compound & space group & case & theory & remark & result \\
\hline
MnCo8 & I4/mmm & (001) surface, 6.9 Å film & HSE06 & - & calculated band gap 0.00 eV \\
W5Ag & Cmmm & (0 1 0) face, 13.9 Å film & r2SCAN+SOC & - & work function 4.37 eV \\
LaTl5S4 & C2/m & (1 0 0) face, 16.6 Å film & r²SCAN & - & mean distance to the nearest neighbour 2.918 Å; distance between the film's outermost nuclei 15.46 Å; shortest distance between two atoms 2.818 Å \\
ordered CoGa0.25Al0.75 & Pmmm & neutral Co-site vacancy (next to 4 Al and 4 Ga), 32-atom cell, from the pure elements & SevenNet-l3i5 (machine-learned potential) & - & defect formation energy 0.70 eV \\
Ta5VSn2 & P-4m2 & - & AM05 & - & density of states within about 0.4 eV of the Fermi level 1.090 states/eV per atom \\
WMo3P6Sb2 & Cm & - & PBEsol & - & transverse speed of sound in a polycrystal 3.795 km/s; elastic Debye temperature 496.7 K \\
RuRh2Ga3 & P4/mmm & - & r2SCAN+rVV10 & - & density of states within about 0.4 eV of the Fermi level 0.297 states/eV per atom \\
Zr2AuGe2 & P4/mbm & Sc dopant on a Zr site, 1 in 12 & r2SCAN+SOC & - & density of states within about 0.4 eV of the Fermi level 0.375 states/eV per atom \\
HfPtGe & Pnma & - & WC & doubtful: it includes the strain energy of another functional's geometry & energy of formation -0.92 eV/atom \\
Ir2Rh & Immm & (0 0 1) face, 8.1 Å film & r²SCAN & - & surface energy 3.31 J/m2 \\
PtTa2S4Se2 & C2/m & two-dimensional crystal, 1 layer & v2-sregTM & - & calculated band gap 0.00 eV \\
CsKZn2As2 & P-3m1 & neutral Zn-site vacancy, 24-atom cell, from the pure elements & PBEsol & doubtful & defect formation energy 1.73 eV \\
PbSnSSe & R-3m & (10-10) face, 3.6 Å film & r²SCAN & - & surface energy 0.39 J/m2 \\
GaBiO4 & Cmmm & - & r²SCAN & - & bulk modulus 182 GPa \\
Ga2GeSe & I-42d & (1 1 0) face, 8.1 Å film & r²SCAN & - & electron affinity 3.91 eV \\
Ti3NbCo8 & Cm & Ta dopant on a Ti site (next to 12 Co and 4 Ti), 1 in 9 & BEEF-vdW & doubtful: it includes the strain energy of another functional's geometry & substitution energy 0.23 eV \\